We ran optB86b-vdW on BaAuAgSnGe in C2 and found that its cell volume per atom is 24.7 Å³ per atom.

We ran LDA on rhombohedral ordered In₀.₂Ga₀.₈P₀.₆As₀.₄ in R3m (uniaxial [11-20] strain of +1.5%) and found that its cell volume per atom is 21.8 Å³ per atom.

When rhombohedral PtLa₂Te in R-3m is calculated with HSE06, the lowest zone-centre optic mode frequency (negative when imaginary) is 68.94 cm-1.

When Ti3SeS5 in R3 is calculated with HSE06+D3(BJ), the calculated direct band gap is 0.936 eV.